Simulation summary

PBEsol ΔSCF on r2SCAN+rVV10 geometries gives a surface In atom (bonded to 3 P, and to In of the adsorbate; level with the adsorbate-free surface's top heavy atom) beside reacted InMe3 (split into C2H6In (on In and P) and CH3 (on P)) on bare InP(110) (coverage 0.68 per nm²) (remark: its lab check passed, but had no case like this; other products may be lower) an In 3d5/2 core-level shift with respect to the substrate line of -0.48 eV.